DFT results

formula & space group & theory & remark & ΔH$_{f}$ [eV/atom] \\
\hline
KFeSSe & No. 9 & DFT (PBE) & not the ground state & -0.7 \\